DFT-r2SCAN run on Cu5Pd6Ta [No. 65] finished: Fermi-level DOS projected onto Ta 5d orbitals (per eV per Ta atom) = 0.58, Fermi-level DOS projected onto Pd 4d orbitals (per eV per Pd atom) = 0.16, Fermi-level DOS projected onto Cu 3d orbitals (per eV per Cu atom) = 0.11
DFT-r2SCAN run on Ru2TaZn [No. 225] finished: Fermi-level DOS projected onto Ta 5d orbitals (per eV per Ta atom) = 0.44, Fermi-level DOS projected onto Ru 4d orbitals (per eV per Ru atom) = 1.11, Fermi-level DOS projected onto Zn 3d orbitals (per eV per Zn atom) = 0.034
r2SCAN+rVV10 run on FrK2TaTe4 [I-42m] finished: Te 5p PDOS per atom integrated over occupied states = 4.8, VBM-referenced center of mass of the occupied Te 5p partial DOS = -1.42 eV
DFT-r2SCAN run on Ca6H2IN3 [No. 164] finished: volume per atom = 18.2 Å3/atom
DFT-r2SCAN run on BiF8KSr2 [No. 139] finished: Bi–F nearest-neighbor distance = 2.39 Å, Sr–F nearest-neighbor distance = 2.51 Å, K–F nearest-neighbor distance = 2.64 Å
DFT-r2SCAN run on AuBa2Pd4Sn3 [No. 115] finished: Sn 5s PDOS per atom integrated over occupied states = 1.6, occupied Sn 5s band center relative to the Fermi level = -7.40 eV, Sn 5p PDOS per atom integrated over occupied states = 2.9, occupied Sn 5p band center relative to the Fermi level = -2.58 eV
DFT-r2SCAN run on Cu4Ge4Sc2Y [No. 71] finished: elastic stiffness constant C11 = 214 GPa, elastic stiffness constant C12 = 76.8 GPa, elastic stiffness constant C13 = 53.6 GPa, elastic stiffness constant C22 = 201 GPa, elastic stiffness constant C23 = 65.5 GPa, elastic stiffness constant C33 = 224 GPa
DFT-r2SCAN run on orthorhombic calcium metatantalate finished: bulk-to-shear modulus ratio = 1.66, compressional wave velocity = 5.87 km s⁻¹, shear wave velocity = 3.39 km s⁻¹, average sound speed v_avg = 3.76 km s⁻¹, Debye temperature TD = 484 K, κ_min = 1.3 W/m-K
DFT-r2SCAN run on GeNiZn [No. 129] finished: Ni–Ge nearest-neighbor distance = 2.44 Å, Zn–Ge nearest-neighbor distance = 2.49 Å
r2SCAN+U run on CaInMoF6 [P-31c] finished: Curie temperature = 0.68 K, molecular-field ordering temperature = 0.82 K, Weiss temperature θW = 0.82 K, width of the magnon spectrum = 0.20 meV, magnon stiffness constant D = 1.1 meV Å², A_exch = 0.01 pJ/m
DFT-HSE06 run on AgCoF6Fr2 [No. 71] finished: calculated electronic band gap = 2.86 eV
r2SCAN+rVV10 run on Bi2SrZn2 [No. 139] finished: Im ε_inter at ħω = 3 eV = 15, Im ε_inter at ħω = 5 eV = 5.4
r2SCAN+rVV10 shifted to the HSE06 gap run on BiCa2F [No. 14] finished: calculated absorption edge offset above Eg = 0.17 eV, photon energy hν at the 10 per micron onset of direct absorption = 2.01 eV, absorption coefficient at 589 nm from direct transitions = 13 per μm, ideal solar conversion efficiency of a 0.5 micron thick PV cell without phonon-assisted absorption = 26.3 %
DFT-r2SCAN run on Ba2Ga5Ge [No. 63] finished: electronic density of states at the Fermi level N(EF) = 0.30 per eV per atom
r2SCAN+rVV10 run on AgBr2C4O2 [No. 14] finished: conduction-band mass along the layers = 1.6 m_e, density-of-states mass of conduction electrons = 1.5 m_e, electron effective density of states (Nc) at 300 K = 4.6e+19 cm⁻³, energy separation between the two lowest conduction bands = 0.18 eV, effective mass (holes) = 1.5 m_e, mh* (∥ layers) = 1.0 m_e
DFT-r2SCAN run on Zn2Ga3Al7 [P2/m] finished: unscreened Drude plasma frequency ħω_p = 8.36 eV, lowest bare plasma energy over all polarisations = 7.81 eV, lowest plasmon energy ħω_pl = 14.72 eV, −ε1/ε2 at 633 nm = 2.0, αs (opaque sample) = 10 %, daylight transmission at 10 nm thickness = 8 %
DFT-r2SCAN run on AsRh4Sb3 [No. 6] finished: real permittivity ε′ at 633 nm = 7.3, dielectric loss factor ε″ at 633 nm wavelength = 21
DFT-r2SCAN run on antiperovskite CTi3Tl finished: average net Bader charge per Ti atom = 1.34 e, average net Bader charge per Tl atom = -1.70 e, average net Bader charge per C atom = -2.32 e
r2SCAN shifted to the HSE06 gap run on Am2B2MgO6 [No. 12] finished: n∞ = 2.18, optical dielectric constant = 4.74, refractive index at 589 nm = 2.53, optical birefringence (λ → ∞) = 0.176, Δn(589 nm) = 0.384, photon energy hν at the 1 per micron onset of direct absorption = 1.78 eV
r2SCAN+rVV10 run on Co3IrTe8 [No. 12], Ir-193 Moessbauer spectrometry finished: Ir Mössbauer shift δ (w.r.t. Ir metal) = -0.37 mm/s
r2SCAN with spin–orbit coupling run on LiAc3Ti2O9 [P-3m1] finished: r2SCAN band gap with spin-orbit coupling = 3.31 eV
DFT-r2SCAN run on Ba5Ho8O21Zn4 [No. 87] finished: principal component of the electric field gradient at the zinc site = 3.83 ×10²¹ V/m², asymmetry parameter of the electric field gradient at Zn = 0.30, size of the Zn NMR quadrupolar coupling CQ = 11.3 MHz, highest Zn NQR frequency = 3.34 MHz
DFT-r2SCAN run on CmZn3As3 [No. 148] finished: size of the As NMR quadrupolar coupling CQ = 29.9 MHz, highest As NQR frequency = 15.5 MHz
DFT-r2SCAN run on Co2Ni7 [No. 162] finished: perceptual lightness L* = 85, a* = 1, colour coordinate b* = -1, CIE 1976 a,b chroma = 2